HCN adsorbed on Al-terminated D023-ZrAl3(110)
functional: detailed balance with unit sticking on rev-vdW-DF2
remark: this method missed its lab check on binding energies
log10 of the desorption rate constant in s⁻¹ at 200 °C: -2.6
log10 of the desorption rate constant in s⁻¹ at 300 °C: 0.8
log10 of the desorption rate constant in s⁻¹ at 400 °C: 3.2

formation of cyclo[CCCH2CH2CH(O)CCHCH]* and H* from cyclo[CCCH2CH2CH(O)CCH2CH]* on the Ir(100) facet
functional: harmonic transition-state theory on optB88-vdW//rev-vdW-DF2
remark: the same calculation in rev-vdW-DF2 missed its lab check on barriers
log10 of the forward rate coefficient in s⁻¹ at 200 °C: 7.8
log10 of the forward rate coefficient in s⁻¹ at 300 °C: 8.8
log10 of the forward rate coefficient in s⁻¹ at 400 °C: 9.5
log10 of the site-normalized backward rate constant in s⁻¹ at unit coverages, 300 °C: 6.6

gaseous CoCp(NH3), name: ammine(cyclopentadienyl)cobalt
functional: binary-encounter-Bethe (BEB) theory on G0W0 levels//ωB97X-D3(BJ)
remark: not checked against measurements
Maxwellian-averaged ionization rate coefficient at an electron temperature of 2 eV: 2.2e-15 m³/s
Maxwellian-averaged ionization rate coefficient at an electron temperature of 3 eV: 1e-14 m³/s
Maxwellian-averaged ionization rate coefficient at an electron temperature of 5 eV: 4.3e-14 m³/s
Maxwellian-averaged ionization rate coefficient at an electron temperature of 10 eV: 1.7e-13 m³/s

alpha-Al2O3 in R-3c, #167, point defect Au_Al, charge 0, spin 1, about C3 symmetry, nucleus: Al with 6 O at 1.84 to 1.97 Å, 2.85 Å from the atom with the most spin, mean of 3 alike
functional: r2SCAN on HSE06 geometries
remark: the isotropic part lacks core polarization
isotropic component of the aluminum-27 hyperfine interaction: -4.24 MHz
²⁷Al dipolar hyperfine coupling b (A∥ = a_iso + 2b): 0.49 MHz

gallium zinc oxide (amorphous, 1 Ga per 5 Zn), Zn atom (bonded to 4 O; 3.62 Å from the defect) at interstitial H (charge -1; as a hydroxyl; nearest metals Zn at 2.3 Å, Zn at 2.4 Å, Zn at 2.6 Å, Ga at 2.6 Å and Zn at 2.6 Å)
functional: HSE06 on r2SCAN geometries
remark: such values missed their lab check; a learned potential made the glass; metals trap two of the electrons, and in HSE06 such forms are almost never as stable as charge +1; includes a lasting rearrangement of the glass
QCC C_Q for Zn-67: 23.2 MHz

InMe3 adsorbed on bare WC(0001), ending in W, coverage 1.14 per nm², reacted: split into InCH3 (on W) and 2 × CH3 (on W), 2 In-C bonds opened
functional: r2SCAN+rVV10
shortest adsorbate–surface In–W distance: 2.64 angstrom
shortest adsorbate–surface C–W distance: 2.32 angstrom
shortest adsorbate–surface H–W distance: 2.17 angstrom

Zr–N bond cleavage in ZrF3-NH2 (a cluster model of the oxidized zirconium nitride surface) by F⁻ in aqueous solution, 3 additional explicit H₂O, etchant at 1 mol L⁻¹, path starting with binding of the new group at the metal center
functional: r2SCAN-D4/SMD//B3LYP-D4
remark: this method missed its lab check; the metal has fewer neighbors than in many solids, so may react far more easily than its film; the metal may hold too few waters; ωB97M-V's barriers on metals are below measured ones
Gibbs free energy barrier at 25 °C (largest rise from the reactants or any preceding minimum): 44.3 kJ/mol
decadic logarithm of the Eyring–Polanyi rate per bond in s⁻¹ at 25 °C with etchant at 1 mol dm⁻³: 5.0

ZrC in Fm-3m, dissolved Mn, rich limits set by the pure elements or spontaneous vacancies, ignoring other compounds
functional: PBEsol on r2SCAN geometries
remark: not checked against measurements
equilibrium Ea for interstitial diffusion from the ground-state site, Zr-rich: 3.65 eV
equilibrium Ea for interstitial diffusion from the ground-state site, C-rich: 4.62 eV

gaseous Rh(hfac)(cod), name: (1,5-cyclooctadiene)(hexafluoroacetylacetonato)rhodium
functional: G0W0@ωB97X-D3(BJ)//ωB97X-D3(BJ)
remark: not checked against measurements
ionisation energy of occupied level 43, counted from the highest, degenerate levels grouped: 25.3 eV
ionisation energy of occupied level 44, counted from the highest, degenerate levels grouped: 26.3 eV
ionisation energy of occupied level 45, counted from the highest, degenerate levels grouped: 32.4 eV
ionisation energy of occupied level 46, counted from the highest, degenerate levels grouped: 38.1 eV
ionisation energy of occupied level 47, counted from the highest, degenerate levels grouped: 40.8 eV

β-Si3N4(0001) functionalized with NH2 at 6.0/nm² and NH at 6.0/nm², band of the wag of NH2 bonded to Hf and Si (one mode per cell) at the reacting site after the step N-Hf(NH2)(NMe2)2* + NH3 → N-Hf(NH2)2(NMe2)* + HNMe2 (earlier: Hf(NMe2)4 binds at N-H and loses NMe2 as HNMe2, then NH3 replaces the grafted group's NMe2 with NH2, releasing HNMe2), A_cell = 1.5 nm²
functional: r2SCAN+rVV10
remark: the product may have lower forms
contribution of the assigned motion to the band: 70 %

polar orthorhombic (Pca21) Hf0.5Zr0.5O2 with La on 3.12% of the cation sites and H on 1.56% of the anion sites, cell relaxed to zero stress, single Zr16Hf15LaO63H SQS, all units switched together via the tetragonal structure
functional: r2SCAN+rVV10
remark: not checked against measurements
ferroelectric switching barrier: 62.9 meV per formula unit
energy difference between the reversed and initial states at fixed dopant positions: 14.2 meV per formula unit
spontaneous polarisation along c, taken as half the switched charge: 51.3 μC/cm²

ordered Hf0.5Zr0.5O2 in Pc, #7, point defect C_O, on the O sublattice with 2 Hf and 2 Zr neighbours, average bond length 2.19 Å, total magnetization 1 μB for q = -1 and 0 μB for q = -2
functional: r²SCAN
remark: one charge is never the lowest (negative U); the host also self-traps holes; from an extrapolated curve; such barriers missed their lab check, and real ones can be far lower
classical hole capture barrier at charge -2 from the configuration coordinate diagram: 0.49 eV

gas-phase dissociative electron attachment e⁻ + WCl5(NCMe) → WCl4(NCMe)⁻ (rearranged) + Cl, NCMe: acetonitrile
functional: PBE0-D3(BJ)//ωB97X-D3(BJ)
remark: not checked against measurements
thermochemical threshold Eth(0 K): 0.37 eV

zinc-blende ZnSe in F-43m, interstitial H, net spin 1 μB at charge 0 and 0 μB at charge -1
functional: r2SCAN + one-dimensional multiphonon theory with HSE06 coupling
remark: one charge is never the lowest (negative U); one vibration describes it poorly; from an extrapolated curve; other routes probably dominate; near or past the s-wave limit, so it only shows fast capture; such values missed their lab check badly, and real capture can be far faster
hole-capture cross section of the -1 charge state at 300 K, direct multiphonon process: 5.5e-14 cm²

splitting of surface-bound SiHCl3 into adsorbed SiHCl2 and one chlorine adatom on the silicon-terminated (10-12) face of TaSi2 precovered with 7.9 bromine atoms per square nanometer, lateral cell area: 1.53 nm²
functional: harmonic transition-state theory on RPBE//rev-vdW-DF2
remark: the surface itself rearranges; the layer rearranges into a lower form than its reference; the layer rearranges into a higher form than its reference, and a lower one may exist; the layer has a lower arrangement that the search missed; may include a further rebuilding of the surface; only an estimate, as no saddle converged
log10 of the site-normalized backward rate constant in s⁻¹ at unit coverages, 300 °C: 3.9

the reaction SiBr2CH3* → CH3* + SiBr2* on Mo/Si-terminated tetragonal MoSi2(110)
functional: harmonic transition-state theory on RPBE//rev-vdW-DF2
log10 of the forward rate coefficient in s⁻¹ at 200 °C: -3.2
log10 of the forward rate coefficient in s⁻¹ at 300 °C: -0.5
log10 of the forward rate coefficient in s⁻¹ at 400 °C: 1.4
log10 of the site-normalized backward rate constant in s⁻¹ at unit coverages, 300 °C: 5.7

parallel-stacked bilayer MgCl2 in the AbC BcA configuration, site letters run upward through the stack, cations lowercase and anions uppercase
functional: LDA
remark: not checked against measurements
VBM energy with the top-side vacuum level set to zero: -8.282 eV
conduction-band minimum (CBM) measured from the upper-surface vacuum level: -2.434 eV

polar orthorhombic (Pca21) ZrO2 with N on 3.12% of the anion sites and Cl on 3.12% of the anion sites, stress-free, Zr32O60N2Cl2 cell, uniform polarization reversal with the polar and spacer layers swapping roles
functional: HSE06 on r2SCAN+rVV10 geometries
calculated VBM–CBM gap (at the transition state): 5.1 eV

bare tetragonal SrTiO3(001), TiO2-ended, etch step *OH + *OH → *O + H2O(g) (H2O forming from OH and a neighbouring OH; once the site has reacted with 2 HCl), 1.21 nm² cell
functional: ωB97M-V//r2SCAN+rVV10
remark: not checked against measurements; a better way to the gas may need less
E_des of the gaseous product: 1.36 eV

O dangling bond (backed by one Si) with added F near the interface of SiO2 on the polar faces of 4H-SiC, 3.3 Å into the amorphous SiO2 from interface 1, the Si face (0001) of 4H-SiC against SiO2
functional: r²SCAN
remark: one site in one model; the site was built around H, so may be tight; a lower structure may be missing; the passivant doesn't stay bonded at the defect; the defect moves or rebonds away from this site; its depth differs with its charge; not checked against measurements
passivation reaction energy referenced to F2 molecules, with the Fermi level at midgap of 4H-SiC (negative = exothermic): -3.95 eV
passivation reaction energy (negative if exothermic) from HF, releasing 1/2 H2, Fermi level at mid-gap of 4H-SiC: -1.13 eV

rearranged form of bare C54-TiSi2(001), after adsorbing 15.3 N per nm², A = 1.57 nm² per surface cell
functional: r2SCAN+rVV10
remark: a rebuilt layer, which a real surface needn't reach; from a provisional projection
avg. ICOHP (Si–Ti back bonds, intact), before modification, surface Si binding 4 added N: -2.13 eV
mean ICOHP of the intact Si–Ti back bonds after modification, for surface Si bonded to 4 added N: -0.42 eV

wurtzite InN, point defect Pb_In
functional: HSE06
remark: a further charge may be stable; this method missed its lab check
max. stable charge state q: 1 e
minimum stable charge q_min: 0.00 e

amorphous SiO2 on amorphous InGaZnO4, O atom (bonded to 1 W at 1.81 Å, 1 Ga at 1.91 Å and 1 In at 2.34 Å; bonded to the added W; 6.3 Å into the amorphous InGaZnO4 from the other interface) at W on Ga's site with added H (charge +4; 6.8 Å into the amorphous InGaZnO4 from the interface) in a stack
functional: PBEsol ΔSCF on HSE06 geometries
remark: atoms' shifts narrowly missed their lab check; one small model of the interface; includes a wider rearrangement of the stack; an unsure alignment
O 1s XPS peak shift toward higher binding energy from the average position inside the amorphous InGaZnO4 before the defect is introduced: 1.91 eV
initial-state O 1s CLS vs. the mean line of the defect-free a-InGaZnO4 interior: 1.90 eV
final-state shift ΔEFS(O 1s) vs. the mean line inside a-InGaZnO4 without the defect: 0.01 eV

reaction Rh(EtCp)(cod)* → Rh(cyclo[C(CHCH3)CHCHCHCH])(cod)* + H* on Rh(211) precovered with 7.3 CO per nm², 1.78 nm² cell, cod: 1,5-cyclooctadiene
functional: harmonic transition-state theory on RPBE//rev-vdW-DF2
remark: the barrier may be too high, as the path starts above the reactants' lowest state; may be too fast, as any rise to the separated fragments isn't counted
log10 γ (reaction probability per gas-phase collision with the surface, no blocking by the layer, 300 °C): -48.0